InHgCuTe3(31-1) surface in Cm by r2SCAN+rVV10 => surface energy γ 0.47 J/m^2
BeCdS2 in I-42d by r2SCAN+rVV10 => ρ 4.09 g/cm3, energy above the lowest-energy combination of other phases 29 meV atom⁻¹, E_coh 3.82 eV per atom
Al3Ag2Y in P6/mmm by r2SCAN meta-GGA => ρ 5.72 g/cm3, energy above the lowest-energy combination of other phases -1 meV atom⁻¹, E_coh 3.80 eV per atom, N(EF) 0.24 per eV per atom
SrCuBi in P63/mmc, (10-12) surface by the study of adsorption in BEEF-vdW (on RPBE's structures) => BEEF-vdW ensemble uncertainty in the H adsorption energy 0.14 eV, BEEF-vdW ensemble spread in ΔE_ads(CH3) 0.19 eV, σ_BEEF-vdW(ΔE_ads(H) − ΔE_ads(CH3)) 0.08 eV
N8SeS15As8F48 in Cm by rev-vdW-DF2 => formation enthalpy -1.45 eV per atom
Ta2Ca4O9(0001) surface in P-3c1 by G₀W₀@r2SCAN, with the vacuum from r2SCAN => ionization energy (G0W0) 5.23 eV, E_vac − E_CBM (G_0W_0) -1.81 eV
strontium aluminosilicate in P-3c1 by r2SCAN meta-GGA => ρ 3.04 g/cm3, energy above the lowest-energy combination of other phases 8 meV atom⁻¹, E_coh 6.42 eV per atom; vs experiment: SrAl2Si2O8 (phase not stated): density 3.12 g/cm³ (specific gravity)
Al3Ni2Er in P6/mmm, beryllium interstitial (Be(i)) by r2SCAN meta-GGA (remark: 4f moments left out) => E_bind (single Be interstitial) -0.84 eV, ΔV on adding one Be atom 6.3 Å^3, net cell magnetic moment change ΔM for one added Be atom 0.00 Bohr magnetons